Task: estimate the r2SCAN with semicore states result for an O atom (bonded to 2 Ga and 2 Zn at 1.90 to 2.26 Å) in amorphous InGaZnO4 (cooled at 270 K/ps) (defect-free, quenched sample 3) (remark: such values missed their lab check; a learned potential made the glass).
Answer: quadrupole coupling C_Q of ¹⁷O 4.40 MHz